Computed values

Compound & Symmetry & Method & Magnetic moment [μB per atom] \\
\hline
orthorhombic caesium metaarsenite & Ama2, no. 40 & r²SCAN & 0.00 \\
SrCaZnBiAs & Pnma & HSE06 & 0.00 \\
monoclinic Ca₂CN₂F₂ & P2₁/m, no. 11 & PBE0 & 0.00 \\
rhombohedral NO₂H₃F₄ & R3, no. 146 & rev-vdW-DF2 & 0.00 \\
alpha-zinc orthosilicate & - & r²SCAN & 0.00 \\
orthorhombic VUCsO₆ & Pbcm, no. 57 & r²SCAN & 0.00 \\
rhombohedral K₄SeS & R3̄m, no. 166 & r²SCAN & 0.00 \\
Na2CaAu3 & P-3m1 & r²SCAN & 0.00 \\